Computed values

| crystal | symmetry | method | result |
|---|---|---|---|
| BiScO2S | P3m1 | DFT (r2SCAN) | theoretical energy gap 2.47 eV |
| Ac2MgHfO6 | P21/c | DFT (r2SCAN) | theoretical min. direct gap 4.48 eV |
| K2Ba2TeS4 | C2/m | DFT (r2SCAN) | density ρ 3.53 g/cm^3; energy relative to competing phases 129 meV per atom; cohesive energy per atom 3.70 eV/atom |
| Cu2ZrBr6 | P-3 | hybrid DFT (HSE06) | theoretical min. direct gap 2.75 eV |
| AgSn2F5 | I4/mmm | r2SCAN+rVV10 | magnetization M 0.00 μB per atom |
| HfRe | Pm-3m | DFT (PBEsol) | density ρ 17.79 g/cm^3; N(E_F) 0.62 per eV per atom |
| CsNaO | P21/c | DD-r2SCANH with spin-orbit coupling | theoretical energy gap 4.16 eV |
| Ga2PSCl | Pmn21 | hybrid DFT (HSE06) | theoretical min. direct gap 3.15 eV |
| GaGe3Si6 | I-4m2 | DFT (r2SCAN) | V/N 21.2 Å^3/atom |
| BaCa(CO3)2 | R-3 | DFT (PBEsol) | magnetization M 0.00 μB per atom |
| Ti2AsPo2 | R-3m | r2SCAN+rVV10 | ΔH_f -0.78 eV/atom |
| LiAsO3 | R3c | hybrid DFT (HSE06) | theoretical energy gap 3.53 eV |
| BaIn4P4 | P-3m1 | DFT (r2SCAN) | magnetization M 0.00 μB per atom |
| Ca2WH7 | Imm2 | the learned potential PET-MAD, at its own relaxed structure and not DFT's | volume after relaxation with a machine learning potential 10.99 Å^3/atom; formation energy ΔE_f with structures relaxed and evaluated by a machine-learned interatomic potential -0.378 eV/atom; formation energy with respect to competing phases, with relaxations and energies from the same ML interatomic potential 28 meV per atom |
| AgAl4 | P-3m1 | DFT (PBEsol) | ΔH_f -0.02 eV/atom |
| V2OBr4 | C2/m | r2SCAN+rVV10 | V/N 23.2 Å^3/atom |